We ran r2SCAN with HSE06 band edges on CdZnTe₂(110) contacted by Co₂Si (remark: this method failed a lab check: a barrier's change between two contacts on one III–V crystal; this method failed a lab check: a barrier's change between two nitrides or other such compounds on Si or Ge) and found that its φBn is 0.36 eV and its φBp is 1.11 eV.